Compound	Space group	Case	Functional	Result
Nb3B2	P4/mbm	Sn_Nb (6-fold site), 1 out of 18	r2SCAN meta-GGA	lattice constant a 6.226 Å; lattice constant c 3.313 Å; mean distance from the doped site to its 6 nearest neighbours 2.588 Å; change in volume per atom 1.216 %
MgZn2SSe2	P3m1	-	HSE06 hybrid DFT	lattice constant a 4.016 Å; lattice constant c 9.886 Å; density 4.150 g/cm³; mean distance to the nearest neighbour 2.448 Å; shortest distance between two atoms 2.424 Å